First-principles data

rhombohedral ordered In0.5Ga0.5Se0.5Te0.5 [R3m, no. 160], atomically thin sheet, 2L by HSE06@PBE → calculated electronic band gap 1.6 eV
monoclinic Ge3SSeTe [Cm, no. 8] by HSE06@PBE → calculated electronic band gap 0.2 eV